First-principles data

Q: What does r2SCAN give for InO [I4/mmm, #139]?
A: The hydrogenic acceptor binding energy is 164.7 meV, the effective acceptor Bohr radius a_A is 3.7 angstrom, the donor level depth E_C − E_D (hydrogenic model) is 25.2 meV, the donor Bohr radius is 27.8 angstrom and the static dielectric constant for point-charge screening is 10.1.

Q: What does r2SCAN give for BiZnO3 [R3, #146]?
A: The hydrogenic acceptor binding energy is 97.7 meV, the effective acceptor Bohr radius a_A is 2.8 angstrom, the donor level depth E_C − E_D (hydrogenic model) is 31.1 meV, the donor Bohr radius is 8.3 angstrom and the static dielectric constant for point-charge screening is 27.4.

Task: estimate the r2SCAN result for c-Si.
Answer: hydrogenic acceptor binding energy 32.2 meV, effective acceptor Bohr radius a_A 19.1 angstrom, donor level depth E_C − E_D (hydrogenic model) 30.1 meV, donor Bohr radius 19.9 angstrom and static dielectric constant for point-charge screening 11.7

Task: estimate the r2SCAN+rVV10 result for Ca2CdSe3 [C2/c, #15].
Answer: hydrogenic acceptor binding energy 57.0 meV, effective acceptor Bohr radius a_A 7.1 angstrom, donor level depth E_C − E_D (hydrogenic model) 11.0 meV, donor Bohr radius 35.4 angstrom and static dielectric constant for point-charge screening 18.3

Task: estimate the r2SCAN result for AlGeO3 [P-31m].
Answer: hydrogenic acceptor binding energy 322.0 meV, effective acceptor Bohr radius a_A 3.0 angstrom, donor level depth E_C − E_D (hydrogenic model) 129.6 meV, donor Bohr radius 7.2 angstrom and static dielectric constant for point-charge screening 7.8

Task: estimate the r2SCAN+rVV10 result for TlBiS2 [R-3m, #166].
Answer: hydrogenic acceptor binding energy 0.5 meV, effective acceptor Bohr radius a_A 182.1 angstrom, donor level depth E_C − E_D (hydrogenic model) 0.4 meV, donor Bohr radius 217.1 angstrom and static dielectric constant for point-charge screening 85.1

Q: What does r2SCAN+rVV10 give for tetragonal GeS2 [I-42d]?
A: The hydrogenic acceptor binding energy is 165.8 meV, the effective acceptor Bohr radius a_A is 5.3 angstrom, the donor level depth E_C − E_D (hydrogenic model) is 259.4 meV, the donor Bohr radius is 3.5 angstrom and the static dielectric constant for point-charge screening is 8.3.

Task: estimate the r2SCAN result for AgCu2PS4 [Pmn2_1, #31].
Answer: hydrogenic acceptor binding energy 126.8 meV, effective acceptor Bohr radius a_A 5.9 angstrom, donor level depth E_C − E_D (hydrogenic model) 39.7 meV, donor Bohr radius 18.9 angstrom and static dielectric constant for point-charge screening 9.6